Calculated properties

LDA predicts that a thin film exposing the (001) face of Co1 Pt1 (~9 Å thick ({311} of the parent cubic lattice), outermost Pt replaced by Ir) has a DOS near EF (about ±0.2 eV) of 1.561 states/eV per atom, a near-EF spin polarization of -28.69 % and a highest spin moment of any atom of 1.674 μ_B.